Calculated properties

formula, case, functional, remark, result
vacant arsenic site near the boundary between the Al2O3 overlayer and indium-terminated InAs(001), "8.2 Å into the InAs from interface 2, the lower cation-terminated (001) face of InAs against Al2O3, at a site bonded to 4 In", TASK, one site in one model; the same calculation in HSE06 missed its lab check, transition level above valence band of InAs (+1/-1) 0.44 eV
In vacancy near the HfO2/InAs(001) interface with In termination, "cation-terminated InAs(001)/HfO2, lower face, interface 2, 1.0 Å inside the InAs, 2 As + 2 O site coordination", HSE06 hybrid DFT, one site in one model; one charge is only metastable; includes a wider rearrangement of the stack; this method missed its lab check, transition level above valence band of InAs (-2/-3) 0.56 eV; transition level below conduction band of InAs (-2/-3) -0.31 eV; transition level above valence band of amorphous HfO2 (-2/-3) 2.71 eV; transition level below conduction band of amorphous HfO2 (-2/-3) 2.85 eV